At the ωB97M-V/C-PCM//B3LYP-D4 level, the aqueous cleavage of the Si-N bond of Si(NH2)2F-NHSiH3 (a cluster model of silicon nitride) by NH2O⁻ (3 further explicit waters, etchant at 1 mol/L, associative path) (remark: this method missed its lab check; probably overstates the barrier, as another protonated group would leave first; ωB97M-V's Si-N barriers are far below those from measured etch rates) shows a largest free energy barrier at 25 °C measured from the reactants or any preceding on- or off-pathway minimum of 57.0 kJ mol⁻¹ and a decadic logarithm of the Eyring–Polanyi rate per bond in s⁻¹ at 25 °C with etchant at 1 mol dm⁻³ of 2.8.
According to RPBE on r²SCAN geometries, slip by 1/2[1-10] on the (111) plane in Al₃Sc (space group Pm-3m) (interplanar spacing 2.36 Å at the slip plane) (remark: not checked against measurements) has an unstable stacking energy, atoms relaxed laterally as well as along the fault normal of 593 mJ/m².
According to ωB97M-V//r²SCAN+rVV10, the reaction C2H5* → H* + C2H4(g) (β-hydride elimination; the group's β H atom goes to the C atom that bore the alkyl) at two neighbouring top atoms (C-C2H5 and C-H) on otherwise H-covered 4H-SiC(000-1) (0.98 nm² cell) (remark: not checked against measurements) has a reaction energy including product desorption of 0.92 eV, a ΔE(ads. products), pre-desorption reaction energy of 0.73 eV and an E_des of the gaseous product of 0.19 eV.
At the transition-state theory on optB88-vdW//r²SCAN+rVV10 level, bis(ethylcyclopentadienyl)ruthenium adsorbed on a full inhibitor layer of bis(dimethylamino)dimethylsilane (bound by SiMe2(NMe2)2 → SiC4H12N* + C2H6N*; 1.3 per nm²) on clean W(110) surface (in-plane cell area 1.48 nm²) (remark: not checked against measurements; with estimated vibrations) shows an Ea(molecular desorption, 250 °C) in the Arrhenius rate law of 0.79 eV, a decadic logarithm of the molecular desorption rate constant in s⁻¹ at 150 °C of 8.8, a decadic logarithm of the molecular desorption rate constant in s⁻¹ at 250 °C of 10.6 and a decadic logarithm of the molecular desorption rate constant in s⁻¹ at 350 °C of 11.8.